DFT results

## OH-terminated α-cristobalite SiO2(101) with 4.9 single Si-OH groups per nm², band of the Si-O stretch of OH bonded to Si (mixed with the bend of OH bonded to Si; motion of the slab's own bonds; 5 modes per cell) at the reacting site before the step O-H* + BCl3 → O-BCl2* + HCl, in-plane cell area of 1.6 nm²
PBEsol results
remark: not checked against measurements; rough, from few k-points
in-plane infrared intensity I_x + I_y per cell: 610 km/mol